Computed values

crystal; symmetry; functional; bulk modulus [GPa]
chalcopyrite BeSiP2; -; r2SCAN meta-GGA; 100
triclinic Sn2Na4Se3STe2; P1; r2SCAN meta-GGA; 21
tetragonal AlHf4P; I422; SevenNet-0 (machine-learned potential); 128
hexagonal InZnHf4N2; P-6m2; GGA-PBEsol; 156